[r²SCAN] GaN (P6₃mc), Si_N at the (11-20) prismatic stacking fault, shift vector 1/2[1-101], supercell charge -1: QTAIM charge of Si in the site adjacent to the fault plane = -0.51 e, d_min(Si–X) at the site nearest the fault plane, X = any neighboring atom = 2.204 Å, dNN(Si) far from the fault = 2.195 Å
[LAK ΔSCF on r²SCAN geometries] amorphous InGaZnO_x (In/Ga/Zn molar ratio 3/1/2), In atom (neighbours O at 2.11, 2.14, 2.15, 2.22, 2.31 and 2.44 Å; nearest metal Ga at 3.03 Å; 2.78 Å from the defect) at interstitial H (charge +1; as a hydroxyl; nearest metals In at 2.6 Å, In at 2.7 Å, In at 2.8 Å, Ga at 2.8 Å and In at 2.9 Å) (remark: not checked against measurements; a learned potential made the glass; without the cell's charged background, about 0.2 eV higher per unit of positive charge): indium 3d core-level binding energy minus its mean value in the film without defects = 0.37 eV
[LC-ωPBE-D3(BJ)/SMD//B3LYP-D4] the aqueous oxidation of the Ga-Sb bond of GaCl2(H2O)-SbH2 (a cluster model of GaSb) by Br2, 3 further explicit waters, etchant at 1 mol/L, multistep oxidation (remark: this method missed its lab check; no saddle was found, so a constrained structure stands in for it; in ωB97M-V/SMD it lies below a neighboring minimum, so is no barrier from that side; includes the metal's uptake of water; the metal may hold too few waters): Gibbs energy of the first transition state relative to the separated reactants (Sb-Br forms and Br-Br breaks, 25 °C) = -0.1 kJ/mol
[rev-vdW-DF2] C₂H₂(ads) → 2 CH(ads) on Rh(111) with 11.9 preadsorbed O atoms per nm², A = 1.01 nm² (remark: this method missed its lab check on clean surfaces' barriers; the layer rearranges into a higher form than its reference, and a lower one may exist; any barrier to entering the layer is left out): ETS relative to the gas-phase reactant = -0.11 eV
[ωB97M(2)//PBE0-D3(BJ)] gas-phase reaction BMe2(NEtMe) → BHMe2 + MeN=CHMe (remark: not checked against measurements): enthalpy of activation, ΔH‡, at T = 298 K for one step = 231.7 kJ mol⁻¹
[r²SCAN] the Σ31 (51-60)[0001] symmetric tilt grain boundary in hcp Ru (remark: a lower structure may exist): distance from the center of the largest interstitial hole to the nearest nucleus = 2.00 Å
[HSE06-D3(BJ)//r²SCAN+rVV10] amorphous TiO₂ with 4.1 OH/nm², reaction O-H* + Ti(NMe2)4 → O-Ti(NMe2)3* + HNMe2 (Ti(NMe2)4 = tetrakis(dimethylamido)titanium) at a full inhibitor layer of aniline (bound by aniline + OH* → C6H6N* + H2O; 2.7 per nm²), less one molecule per cell,, supercell area of 1.46 nm² (remark: not checked against measurements; one patch of a glass that a learned potential made): transition-state level, with the zero of energy at the separated reactants = -0.87 eV, energy barrier with respect to the adsorbed state = 0.68 eV, final-state energy with products adsorbed, relative to reactants at infinite separation = -2.67 eV, ΔE_rxn (separated reactants → separated products) = -2.35 eV
[LC-ωPBE-D3(BJ)/SMD//B3LYP-D4] the aqueous reaction CH3C(O)OOH + Si(SiH3)4 → CH3COOH + Si(SiH3)3(OSiH3), undissociated molecules at 1 mol/L in pure water, no explicit solvent (remark: checked against only a few measurements): G(products) − G(reactants) at 25 °C = -458.2 kJ mol⁻¹
[LAK] Au₂SrSi₂ (I4/mmm), r²SCAN geometry: resistivity–mean free path product for transport along a, constant-λ approximation = 15.6 ×10⁻¹⁶ Ω m², resistivity–mean free path product for transport along c, constant-λ approximation = 12.5 ×10⁻¹⁶ Ω m², ρλ product (constant mean free path, from the direction-averaged conductivity) = 14.4 ×10⁻¹⁶ Ω m²
[B2GP-PLYP-D3(BJ)//ωB97X-D3(BJ)] gaseous IrO2F2, name: difluorodioxoiridium (remark: not checked against measurements; the double hybrid and the other functionals disagree): negative-ion vertical detachment energy = 6.53 eV
[HSE06 on r²SCAN geometries] amorphous InGaZnO₄ with a low mass density of 5.24 g cm⁻³, O atom (bonded to 2 Ga and 1 Zn; 3.62 Å from the defect) at an O vacancy holding one H (charge +1; as H on metal; the missing O was bonded to 1 Ga and 2 Zn; nearest metals Ga at 1.9 Å, Zn at 2.1 Å, Zn at 2.2 Å, Zn at 3.0 Å and Ga at 3.0 Å) (remark: such values missed their lab check; a learned potential made the glass; includes a lasting rearrangement of the glass): C_Q (e²qQ/h) of ¹⁷O = -4.35 MHz
[HSE06//r²SCAN+rVV10] bixbyite Y₂O₃(111) with 3.1 bridging OH nm⁻², after Cl substitution of 0.5 OH nm⁻², cell area 1.94 nm²: VBM of the upper half of the slab vs. vacuum = -6.13 eV, CBM of the slab's upper half vs. vacuum = -1.22 eV
[HSE06 on r²SCAN geometries] amorphous InGaZnO_x (In/Ga/Zn molar ratio 4/2/3), In atom (bonded to 5 O; 2.88 Å from the defect) at interstitial H (charge -1; as a hydroxyl; nearest metals In at 2.3 Å, In at 2.5 Å, Zn at 2.5 Å, In at 2.6 Å and In at 2.8 Å) (remark: such values missed their lab check, which had only other elements; a learned potential made the glass; metals trap two of the electrons, and in HSE06 such forms are almost never as stable as charge +1): nuclear quadrupole interaction constant C_Q(¹¹⁵In) = 133 MHz
[rev-vdW-DF2 on r²SCAN+rVV10 geometries] OSG (SiCOH) with a Si-CH₂-Si to Si-O-Si ratio of 1:3 (Si₃₂C₁₆O₄₈H₃₂ cell), one NO molecule, lowest-energy solute site in one amorphous cell, centred 2.93 Å from the nearest atom of the solute-free host, minimum solute–host separation r(N–O) = 2.76 Å (remark: not checked against measurements; the glass is a bond-switching model; the search can miss sites where the gas takes an electron or reacts): gas insertion energy E_ins (w.r.t. the free gas, negative for binding) = -0.31 eV
[r²SCAN+rVV10] Cl-covered GaAs(110) at a coverage of 17.7 Cl atoms/nm², starting from the clean surface, reaction HCl(g) → Cl(surface) + 1/2 H2(g), cell area 1.35 nm² (remark: this method missed its lab check on metals; a rebuilt layer, which a real surface needn't reach): average reaction energy from zero to this coverage = -0.54 eV
[LC-ωPBE-D3(BJ)/SMD//B3LYP-D4] aqueous reaction in which water, with the aid of NH₃, breaks the Si-Cl bond on post-halogen-etch silicon (modeled as the cluster Si(SiH₃)₃-Cl), with 3 extra explicit water molecules and 1 M etchant, via an associative route (remark: this method missed its lab check): G(reactant complex) − G(separated reactants) at 25 °C = 25.4 kJ mol⁻¹, ΔGIM relative to the sum of the isolated reactants (adduct intermediate, T = 25 °C) = 22.0 kJ mol⁻¹, free energy of the product complex with respect to the isolated reactants at 25 °C = -40.0 kJ mol⁻¹